r²SCAN+rVV10 predicts that UO5Se (P2_1/m, No. 11) has a main component V_zz of the EFG tensor at U of 87.4 ×10²¹ V/m², a U-site field-gradient asymmetry parameter of 0.36, a main component V_zz of the EFG tensor at Se of -37.6 ×10²¹ V/m² and a Se-site field-gradient asymmetry parameter of 0.05.
HSE06 predicts that MoO2Te (P-1) has a calculated bandgap of 0.00 eV.
r2SCAN predicts that CuRh4Hf3 (Pmmm, No. 47) has an average QTAIM atomic volume of Hf of 12.6 Å^3, an average QTAIM atomic volume of Rh of 19.3 Å^3 and an average QTAIM atomic volume of Cu of 12.6 Å^3.
r2SCAN predicts that YLa5N6 (C2/m, No. 12) has a band gap pressure coefficient of -36.8 meV/GPa, a calculated change in band gap per unit volumetric strain of 4.95 eV, a calculated volume deformation potential of the minimum direct band gap of 4.95 eV and a B of 135 GPa.
r2SCAN predicts that Co5TbP3 (Pnma, No. 62) has a max. spin moment in a sphere (excl. 4f moments) of 1.42 μ_B and a min E(other magnetic orders) − min E(altermagnetic orders) of -1.0 meV per magnetic atom.
r2SCAN gives Ag3PtY2 (Pmm2, No. 25) a real part of the dielectric constant at a wavelength of 633 nm of -8.8 and an absorptive part ε_2 of the complex permittivity for 633 nm light of 11.
r2SCAN predicts that the 99Ru Mössbauer spectrum of ScRu2Al (P4/mmm) has a Ru isomer shift δ (vs. Ru metal) of -0.30 mm/s, an e²qQ for Ru of 0.31 mm/s, a main component V_zz of the EFG tensor at Ru of 4.03 ×10²¹ V/m² and a Ru-site field-gradient asymmetry parameter of 0.99.
r²SCAN+rVV10 gives LaTlSiS4 (P2_1, No. 4) a calculated smallest same-k valence-to-conduction gap with SOC of 2.84 eV.